1T-hafnium(IV) selenide (at a pressure of 2 GPa) was studied in rev-vdW-DF2 (remark: without LO-TO splitting), where its highest phonon wavenumber at q = 0 (without LO–TO splitting) equals 221 cm⁻¹.
Cu2HgPbSSe3 (Cm, No. 8) was studied in DFT-PBEsol (remark: without LO-TO splitting), where its highest phonon wavenumber at q = 0 (without LO–TO splitting) equals 288 cm⁻¹.